Simulation summary

Calculations on tetragonal O₃PbSn (I4/mcm) (+0.75% biaxial strain in the (001) plane) with DFT (PBEsol) yield an energy difference ΔE with respect to the unstrained lattice of 1.093 meV/atom and a half-trace of the in-plane stress tensor (compression negative) of 1.848 GPa.
With r²SCAN+rVV10, we obtain for cubic CoTa₇ (Im3̄m) (on the lattice of V7Co) an electronic DOS in a window of about ±0.2 eV centered on the Fermi energy of 0.585 states/eV per atom, a spin polarisation near the Fermi level of 5.75 % and a maximum atom-resolved spin moment of 0.471 Bohr magnetons.
Calculations on orthorhombic Br₄CsLi₂Rb (Imm2) (+1.2% shear strain between [100] and [010]) with HSE06 hybrid DFT yield a calculated band gap of 5.31 eV.
With MACE-MPA-0 (machine-learned potential), we obtain for tetragonal Ba₄BiPSe (I4mm) (remark: without LO-TO splitting) a highest Γ-point phonon frequency of 197 cm^-1.
With DFT (PBEsol), we obtain for CoNi3Se4 (P-43m) (-1.5% biaxial strain in the (110) plane) (remark: doubtful: differences from other cells or methods may come from unequal k-meshes, smearings or other settings) an E_MCA (positive: easy axis, negative: easy plane) of 0.001 meV/atom and a magneto-crystalline anisotropy energy (MAE) per volume (positive values favour an easy axis) of 0.005 MJ/m³.
With r²SCAN+rVV10, we obtain for PbSnSeTe (P63mc) an effective mass of electrons of 0.31 m₀.
With PET-OMat-S (machine-learned potential), we obtain for trigonal Al₄AsP₂Sb (P3m1) a lowest zone-centre optic mode frequency (negative when imaginary) of 50.95 cm^-1.
Calculations on trigonal Al₃O₁₄SbSi₂Sr₃ (P321) with DFT-LDA yield a calculated band gap of 4.09 eV.
Calculations on monoclinic Ge₄NiPd₅ (Pm) (+1.5% uniaxial strain along [100]) with r2SCAN meta-GGA yield an electronic DOS in a window of about ±0.2 eV centered on the Fermi energy of 0.200 states/eV per atom, an energy difference ΔE with respect to the unstrained lattice of 0.760 meV/atom and a uniaxial stress (+ tensile, − compressive) of 0.899 GPa.
Calculations on monoclinic As₂Nb (C2/m) (-3% biaxial strain in the (100) plane, other dimensions held) with r2SCAN meta-GGA yield an energy difference ΔE with respect to the unstrained lattice of 34.82 meV/atom and a half-trace of the in-plane stress tensor (compression negative) of -10.70 GPa.
With DFT (PBEsol), we obtain for famatinite-type In3GaAs4 (I-42m) (+3% uniaxial strain along [001], other dimensions held) an energy difference ΔE with respect to the unstrained lattice of 6.092 meV/atom and a uniaxial stress (+ tensile, − compressive) of 2.454 GPa.
With MACE-MPA-0 (machine-learned potential), we obtain for BaIrRhO6 (P-31m) a volume per atom of 15.7 A^3/atom.
Calculations on rhombohedral MoO₈PbTl₂W (R3m) with r2SCAN meta-GGA yield a calculated band gap of 3.79 eV.
With r2SCAN meta-GGA, we obtain for monoclinic AgInSeTe (Pc) (P1 order with 50% unlike pairs) an E_f of -0.44 eV atom⁻¹.
Calculations on YIrAgAl5 (C2/m) with r²SCAN+D3(BJ) yield a volume per atom of 17.9 A^3/atom.
With HSE12s, we obtain for orthorhombic AsSSc₃Se (Imm2) an electronic DOS in a window of about ±0.2 eV centered on the Fermi energy of 0.367 states/eV per atom.